When the reaction O-H* + HfCp(NMe2)3 → O-Hf(NMe2)3* + CpH (HfCp(NMe2)3 = (cyclopentadienyl)tris(dimethylamido)hafnium) on OH/NH-covered β-Si3N4(0001), with 6.0 OH nm⁻² and 6.0 NH nm⁻² (surface cell area 1.50 nm², p = 10 Pa) is calculated with transition-state theory on optB88-vdW//r²SCAN+rVV10 (remark: r2SCAN+rVV10 missed its lab check on sticking probabilities; an approximate top, which may be no true saddle; the slab has a lower form; with estimated vibrations), the log10(k/s⁻¹) from the adsorbed state at 250 °C is 2.2. We ran transition-state theory on optB88-vdW//r²SCAN+rVV10 on the reaction O-H* + Ru(tmm)(CO)3 → O-Ru(CO)3(tmm·H)* (Ru(tmm)(CO)3 = tricarbonyl(trimethylenemethane)ruthenium) at a full inhibitor layer of aniline (bound by aniline + OH* → C6H6N* + H2O; 4.5 per nm²), less one molecule per cell, on a-Al2O3 (7.2 OH/nm²) (surface cell area 1.11 nm², p = 10 Pa) (remark: not checked against measurements; a surface atom is drawn up, over an unknown barrier; from a constrained structure, not a true saddle; one patch of a glass that a learned potential made; the slab has a lower form; with estimated vibrations) and found that its log10(k/s⁻¹) from the adsorbed state at 250 °C is -22.2. When the reaction O-H* + Ru(tmm)(CO)3 → O-Ru(CO)3(tmm·H)* (Ru(tmm)(CO)3 = tricarbonyl(trimethylenemethane)ruthenium) at a full inhibitor layer of (dimethylamino)trimethylsilane (bound by SiMe3(NMe2) + H* → SiC3H9* + C2H7N; 2.5 per nm²), less one molecule per cell, on disordered RuO2 layer on Ru(0001), with 3.8 OH per nm² (a model of ruthenium's native oxide) (1.57 nm² cell, gas at 10 Pa) is calculated with transition-state theory on optB88-vdW//r²SCAN+rVV10 (remark: not checked against measurements; its electronic state is in doubt; one patch of a glass that a learned potential made; other bonds change too; with estimated vibrations), the log10(k/s⁻¹) from the adsorbed state at 250 °C is 0.7. When the reaction RuCp2 → C10H9Ru* + H* (by C-H scission, with the H going to the surface's N; RuCp2 = bis(cyclopentadienyl)ruthenium) at a full inhibitor layer of butanethiol (bound by BuSH → C4H9S* + ½ H2; 5.6 per nm²) on TiN(100) (clean surface) (surface cell area 1.78 nm², p = 10 Pa) is calculated with transition-state theory on rev-vdW-DF2//r²SCAN+rVV10 (remark: not checked against measurements; from a constrained structure, not a true saddle; the inhibitors move aside, over an unknown barrier; the reference layer relaxed to a lower form; with estimated vibrations), the log10(k/s⁻¹) from the adsorbed state at 250 °C is -51.1. We ran transition-state theory on HSE06-D3(BJ)//r²SCAN+rVV10 on the reaction [C5H7O2]* + MoO2Cl2 → Cl* + [C5H7O2]MoO2Cl* at a full inhibitor layer of acetylacetone (enol) (bound by Hacac + OH* → C5H7O2* + H2O; 3.0 per nm²) on hydroxylated monoclinic ZrO2(-111), with 4.5 bridging OH per nm² (1.33 nm² cell, gas at 10 Pa) (remark: not checked against measurements; an unconfirmed saddle; with estimated vibrations) and found that its log10(k/s⁻¹) from the adsorbed state at 400 °C is 6.0. We ran transition-state theory on optB88-vdW//r²SCAN+rVV10 on the reaction [C2H3O2]* + HfCp(NMe2)3 → NMe2* + [C2H3O2]Hf(C5H5)(NMe2)2 (HfCp(NMe2)3 = (cyclopentadienyl)tris(dimethylamido)hafnium) at a full inhibitor layer of acetic acid (bound by AcOH + OH* → C2H3O2* + H2O; 3.4 per nm²), less one molecule per cell, on a-SiO2 (4.1 OH/nm²) (surface cell area 1.45 nm², p = 10 Pa) (remark: not checked against measurements; an unconfirmed saddle; one patch of a glass that a learned potential made; the slab has a lower form; with estimated vibrations) and found that its log10(k/s⁻¹) from the adsorbed state at 250 °C is -1.9. We ran transition-state theory on rev-vdW-DF2//r²SCAN+rVV10 on the reaction NH2* + AcOH → OAc* + NH3 (AcOH = acetic acid) on AlN(0001) with 3/4 ML NH2 and 1/4 ML NH3 on the top-layer Al atoms (surface cell area 1.00 nm², p = 10 Pa) (remark: this method missed its lab check on sticking probabilities; a lower path may exist; the polar slab has an unscreened field; with estimated vibrations) and found that its log10(k/s⁻¹) from the adsorbed state at 250 °C is -15.5. We ran transition-state theory on optB88-vdW//r²SCAN+rVV10 on the reaction [C6H17N2Si]* + MoO2Cl2 → Cl* + [C6H17N2Si]MoO2Cl* at a full inhibitor layer of bis(dimethylamino)dimethylsilane (bound by SiMe2(NMe2)2 → SiC6H17N2* + ½ H2; 1.9 per nm²) on clean Ru(0001) (surface cell area 1.57 nm², p = 10 Pa) (remark: not checked against measurements; from a constrained structure, not a true saddle; the adsorbed precursor is ionized, so this holds only at about one per cell; with estimated vibrations) and found that its log10(k/s⁻¹) from the adsorbed state at 400 °C is 3.6. When the reaction MoCl5 → MoCl4* + Cl* at a full inhibitor layer of trimethoxy(propyl)silane (bound by Si(nPr)(OMe)3 → SiC5H13O2* + CH3O*; 1.3 per nm²) on bare TiSi2 (C54) (001) (surface cell area 1.57 nm², p = 10 Pa) is calculated with transition-state theory on optB88-vdW//r²SCAN+rVV10 (remark: not checked against measurements; an unconfirmed saddle; other bonds change too; the inhibitors move aside, over an unknown barrier; the slab has a lower form; with estimated vibrations), the log10(k/s⁻¹) from the adsorbed state at 400 °C is 12.4. We ran transition-state theory on HSE06-D3(BJ)//r²SCAN+rVV10 on the reaction HfCl4 → HfCl4* (between the inhibitors) at a full inhibitor layer of (dimethylamino)trimethylsilane (bound by SiMe3(NMe2) + H* → SiC3H9* + C2H7N; 3.4 per nm²), less one molecule per cell, on a-InGaZnO4 (6.9 OH/nm²) (surface cell area 1.16 nm², p = 10 Pa) (remark: not checked against measurements; from a constrained structure, not a true saddle; one patch of a glass that a learned potential made; the slab has a lower form; the top may be a constrained point on the way into the layer; with estimated vibrations) and found that its log10(k/s⁻¹) from the adsorbed state at 250 °C is 9.4. We ran transition-state theory on rev-vdW-DF2//r²SCAN+rVV10 on the reaction Hf(MeCp)2Me(OMe) → Hf(MeCp)2(OMe)* + Me* (Hf(MeCp)2Me(OMe) = methoxo(methyl)bis(methylcyclopentadienyl)hafnium) at a full inhibitor layer of butanal (bound by butanal → C4H7O* + ½ H2; 4.0 per nm²) on clean W(110) (surface cell area 1.48 nm², p = 10 Pa) (remark: not checked against measurements; an unconfirmed saddle; with estimated vibrations) and found that its log10(k/s⁻¹) from the adsorbed state at 250 °C is -15.7. When the reaction [C5H5N]H* + HfCl4 → [C5H5N]HfCl3* + HCl at a full inhibitor layer of pyridine (bound by pyridine + H* → C5H6N*; 1.4 per nm²) on a-TiO2 (4.1 OH/nm²) (surface cell area 1.46 nm², p = 10 Pa) is calculated with transition-state theory on HSE06-D3(BJ)//r²SCAN+rVV10 (remark: not checked against measurements; a lower path may exist; an unconfirmed saddle; one patch of a glass that a learned potential made; the reference layer relaxed to a lower form; with estimated vibrations), the log10(k/s⁻¹) from the adsorbed state at 250 °C is -3.0. We ran transition-state theory on rev-vdW-DF2//r²SCAN+rVV10 on the reaction [C4H12NSi]* + Ru(tmm)(CO)3 → [C4H12NSi]Ru(tmm)(CO)2* + CO (Ru(tmm)(CO)3 = tricarbonyl(trimethylenemethane)ruthenium) at a full inhibitor layer of bis(dimethylamino)dimethylsilane (bound by SiMe2(NMe2)2 + H* → SiC4H12N* + C2H7N; 1.7 per nm²) on a-HfO2 (6.7 OH/nm²) (surface cell area 1.19 nm², p = 10 Pa) (remark: not checked against measurements; an unconfirmed saddle; one patch of a glass that a learned potential made; with estimated vibrations) and found that its log10(k/s⁻¹) from the adsorbed state at 250 °C is -6.6. We ran transition-state theory on optB88-vdW//r²SCAN+rVV10 on the reaction Hacac → acac* + H* (by O-H scission; Hacac = acetylacetone (enol)) on native copper oxide modeled as Cu2O(100) with 5.6 bridging OH nm⁻² (surface cell area 1.43 nm², p = 10 Pa) (remark: r2SCAN+rVV10 missed its lab check on sticking probabilities; with estimated vibrations) and found that its log10(k/s⁻¹) from the adsorbed state at 250 °C is 5.3. We ran transition-state theory on optB88-vdW//r²SCAN+rVV10 on the reaction MoO2(acac)2 → MoO2(acac)2* (between the inhibitors; MoO2(acac)2 = bis(acetylacetonato)dioxomolybdenum) at a full inhibitor layer of bis(dimethylamino)dimethylsilane (bound by SiMe2(NMe2)2 → SiC6H17N2* + ½ H2; 2.0 per nm²) on clean Mo(110) (surface cell area 1.54 nm², p = 10 Pa) (remark: not checked against measurements; from a constrained structure, not a true saddle; the adsorbed precursor is ionized, so this holds only at about one per cell; the inhibitors move aside, over an unknown barrier; the top may be a constrained point on the way into the layer; with estimated vibrations) and found that its log10(k/s⁻¹) from the adsorbed state at 250 °C is -1.5. When the reaction Ru(EtCp)2 → Ru(EtCp)* + EtCp* (Ru(EtCp)2 = bis(ethylcyclopentadienyl)ruthenium) at a full inhibitor layer of butanal (bound by butanal → C4H7O* + ½ H2; 6.1 per nm²) on bare Co(0001) (1.47 nm² cell, gas at 10 Pa) is calculated with transition-state theory on optB88-vdW//r²SCAN+rVV10 (remark: not checked against measurements; a structure isn't fully relaxed; a surface atom is drawn up, over an unknown barrier; from a constrained structure, not a true saddle; the top may be a constrained point on the way into the layer; with estimated vibrations), the log10(k/s⁻¹) from the adsorbed state at 250 °C is -31.4.